{"compound": "a-SiO₂ with a surface OH coverage of 4.1 per nm²", "system": "reaction O-H* + Ru(PhEt)(Et-chd) → O-Ru(PhEt)(Et-chd·H)* (Ru(PhEt)(Et-chd) = (1-ethyl-1,4-cyclohexadiene)(ethylbenzene)ruthenium) at a full inhibitor layer of (dimethylamino)trimethylsilane (bound by SiMe3(NMe2) + H* → SiC3H9* + C2H7N; 2.8 per nm²), supercell area 1.45 nm², p_gas = 10 Pa", "method": "transition-state theory on r2SCAN+rVV10", "remark": "not checked against measurements; a higher saddle may lie on the way; a spectator ligand has slipped on or left its metal; an unconfirmed saddle; crowded by its periodic images; one patch of a glass that a learned potential made; the product can fall back, so it assumes a further step that takes 1 s; the slab has a lower form; with estimated vibrations", "log10 of net reaction events per site per second at 150 °C, disregarding competing reactions": -42.6, "log10 of net reaction events per site per second at 250 °C, disregarding competing reactions": -37.6, "log10 of net reaction events per site per second at 350 °C, disregarding competing reactions": -34.2}
{"compound": "a-Si₃N₄ with 4.3 NH₂/nm² and 4.3 NH/nm²", "system": "reaction N-H* + SiPh(OMe)3 → N-SiPh(OMe)2* + MeOH (SiPh(OMe)3 = trimethoxy(phenyl)silane), supercell area 1.16 nm², p_gas = 10 Pa", "method": "transition-state theory on rev-vdW-DF2//r2SCAN+rVV10", "remark": "this method missed its lab check on sticking probabilities; its edge-sharing tetrahedra may be unusually reactive; one patch of a glass that a learned potential made; the adsorbed and transition states count from slightly different forms of the surface; the slab has a lower form", "log10 of net reaction events per site per second at 150 °C, disregarding competing reactions": -8.0, "log10 of net reaction events per site per second at 250 °C, disregarding competing reactions": -7.2, "log10 of net reaction events per site per second at 350 °C, disregarding competing reactions": -6.6, "log10 of net reaction events per site per second at 450 °C, disregarding competing reactions": -6.2}
{"compound": "amorphous Si₂N₂O (1.7 NH₂/nm², 3.4 OH/nm², 3.4 NH/nm²)", "system": "reaction O-H* + SiHCl3 → O-SiHCl2* + HCl, supercell area 1.18 nm², p_gas = 10 Pa", "method": "transition-state theory on ωB97M-V//r2SCAN+rVV10", "remark": "r2SCAN+rVV10 missed its lab check on sticking probabilities; includes a surface proton's move; its edge-sharing tetrahedra may be unusually reactive; one patch of a glass that a learned potential made; the adsorbed by-product has given its proton to another atom; the slab has a lower form", "log10 of net reaction events per site per second at 150 °C, disregarding competing reactions": 0.0, "log10 of net reaction events per site per second at 250 °C, disregarding competing reactions": -0.3, "log10 of net reaction events per site per second at 350 °C, disregarding competing reactions": -0.5, "log10 of net reaction events per site per second at 450 °C, disregarding competing reactions": -0.7}
{"compound": "bare Cu(111)", "system": "reaction SiH3(NiPr2) → SiH2(NiPr2)* + H* (SiH3(NiPr2) = (diisopropylamino)silane) at a full inhibitor layer of butanethiol (bound by BuSH → C4H9S* + ½ H2; 6.1 per nm²), 1.48 nm² cell, gas at 10 Pa", "method": "transition-state theory on optB88-vdW//r2SCAN+rVV10", "remark": "not checked against measurements; a surface atom is drawn up, over an unknown barrier; from a constrained structure, not a true saddle; the final products' energy is unknown; with estimated vibrations", "log10 of net reaction events per site per second at 150 °C, disregarding competing reactions": -33.5, "log10 of net reaction events per site per second at 250 °C, disregarding competing reactions": -27.3, "log10 of net reaction events per site per second at 350 °C, disregarding competing reactions": -23.1}
{"compound": "clean TiN(100)", "system": "reaction RuO4 → RuO3* + O* at a full inhibitor layer of N,N-dimethylaniline (bound by PhNMe2 → C8H10N* + ½ H2; 2.2 per nm²), less one molecule per cell,, supercell area 1.78 nm², p_gas = 10 Pa", "method": "transition-state theory on optB88-vdW//r2SCAN+rVV10", "remark": "not checked against measurements; from a constrained structure, not a true saddle; its electronic state is in doubt; other bonds change too; with estimated vibrations", "log10 of net reaction events per site per second at 150 °C, disregarding competing reactions": 4.3, "log10 of net reaction events per site per second at 250 °C, disregarding competing reactions": 4.3, "log10 of net reaction events per site per second at 350 °C, disregarding competing reactions": 4.2}
{"compound": "Ru (0001), bare", "system": "reaction C4H11OSi* + H2O → SiMe3(OMe) + OH* at a full inhibitor layer of methoxytrimethylsilane (bound by SiMe3(OMe) → SiC4H11O* + ½ H2; 2.5 per nm²), supercell area 1.57 nm², p_gas = 10 Pa", "method": "transition-state theory on rev-vdW-DF2//r2SCAN+rVV10", "remark": "r2SCAN+rVV10 missed its lab check on layers' densities and losses; includes a rearrangement of the surface; some of the layer's molecules broke further as it was packed; the loss may only thin the layer", "log10 of net reaction events per site per second at 150 °C, disregarding competing reactions": -3.4, "log10 of net reaction events per site per second at 250 °C, disregarding competing reactions": -2.4, "log10 of net reaction events per site per second at 350 °C, disregarding competing reactions": -1.6, "log10 of net reaction events per site per second at 450 °C, disregarding competing reactions": -1.1}
{"compound": "a-Al₂O₃ with a surface OH coverage of 7.2 per nm²", "system": "reaction O-[C3H9Si]* + GaMe3 → O-GaMe2* + [C3H9Si]Me (GaMe3 = trimethylgallium) at a full inhibitor layer of (dimethylamino)trimethylsilane (bound by SiMe3(NMe2) + H* → SiC3H9* + C2H7N; 2.7 per nm²), supercell area 1.11 nm², p_gas = 10 Pa", "method": "transition-state theory on optB88-vdW//r2SCAN+rVV10", "remark": "not checked against measurements; one patch of a glass that a learned potential made; the slab has a lower form; with estimated vibrations", "log10 of net reaction events per site per second at 150 °C, disregarding competing reactions": -16.9, "log10 of net reaction events per site per second at 250 °C, disregarding competing reactions": -14.1, "log10 of net reaction events per site per second at 350 °C, disregarding competing reactions": -12.1}
{"compound": "a-HfO₂ with a surface OH coverage of 6.7 per nm²", "system": "reaction O-H* + Hf(MeCp)2Me(OMe) → O-Hf(MeCp)2(OMe)* + CH4 (Hf(MeCp)2Me(OMe) = methoxo(methyl)bis(methylcyclopentadienyl)hafnium) at a full inhibitor layer of aniline (bound by aniline + OH* → C6H6N* + H2O; 4.2 per nm²), supercell area 1.19 nm², p_gas = 10 Pa", "method": "transition-state theory on optB88-vdW//r2SCAN+rVV10", "remark": "not checked against measurements; a surface atom is drawn up, over an unknown barrier; from a constrained structure, not a true saddle; one patch of a glass that a learned potential made; the final products' energy is unknown; with estimated vibrations", "log10 of net reaction events per site per second at 150 °C, disregarding competing reactions": -34.1, "log10 of net reaction events per site per second at 250 °C, disregarding competing reactions": -28.5, "log10 of net reaction events per site per second at 350 °C, disregarding competing reactions": -24.7}
{"compound": "W (110), bare", "system": "reaction MoCp2H2 → MoH(C5H5)2* + H* (MoCp2H2 = bis(cyclopentadienyl)dihydridomolybdenum) at a full inhibitor layer of acetylacetone (enol) (bound by Hacac → C5H7O2* + ½ H2; 2.7 per nm²), less one molecule per cell,, supercell area 1.48 nm², p_gas = 10 Pa", "method": "transition-state theory on optB88-vdW//r2SCAN+rVV10", "remark": "not checked against measurements; an unconfirmed saddle; assumes that the H is carried off; with estimated vibrations", "log10 of net reaction events per site per second at 150 °C, disregarding competing reactions": 4.2, "log10 of net reaction events per site per second at 250 °C, disregarding competing reactions": 4.2, "log10 of net reaction events per site per second at 350 °C, disregarding competing reactions": 4.1}
{"compound": "H-passivated Si(100)-2×1 with each dimer atom bonded to one H", "system": "reaction Si-H* + HfCp2Cl2 → Si-Cl* + HfH(C5H5)2Cl (HfCp2Cl2 = dichlorobis(cyclopentadienyl)hafnium), supercell area 1.18 nm², p_gas = 10 Pa", "method": "transition-state theory on HSE06-D3(BJ)//r2SCAN+rVV10", "remark": "r2SCAN+rVV10 missed its lab check on sticking probabilities", "log10 of net reaction events per site per second at 150 °C, disregarding competing reactions": -8.9, "log10 of net reaction events per site per second at 250 °C, disregarding competing reactions": -7.5, "log10 of net reaction events per site per second at 350 °C, disregarding competing reactions": -6.5, "log10 of net reaction events per site per second at 450 °C, disregarding competing reactions": -5.8}
{"compound": "amorphous WO3 with 4.1 OH per nm² (a model of tungsten's native oxide)", "system": "reaction O-H* + Ru(C6H6)(chd) → O-Ru(chd)(C6H6·H)* (Ru(C6H6)(chd) = (benzene)(1,3-cyclohexadiene)ruthenium), 1.46 nm² cell, gas at 10 Pa", "method": "transition-state theory on r2SCAN+rVV10", "remark": "this method missed its lab check on sticking probabilities; a lower path may exist; one patch of a glass that a learned potential made; the product can fall back, so it assumes a further step that takes 1 s; with estimated vibrations", "log10 of net reaction events per site per second at 150 °C, disregarding competing reactions": -6.4, "log10 of net reaction events per site per second at 250 °C, disregarding competing reactions": -8.2, "log10 of net reaction events per site per second at 350 °C, disregarding competing reactions": -9.3, "log10 of net reaction events per site per second at 450 °C, disregarding competing reactions": -10.2}